{"compound": "Tb2Mg", "space_group": "I4/mmm, No. 139", "method": "r2SCAN meta-GGA", "average volume per atom [Å³/atom]": 29}